DFT results

r2SCAN run on glassy InGaZnO4, Zn atom (bonded to 4 O at 1.92 to 2.12 Å), defect-free, quenched sample 4 (remark: such values missed their lab check; a learned potential made the glass) finished: C_Q(⁶⁷Zn) = 27.3 MHz, quadrupolar asymmetry parameter ηQ = 0.43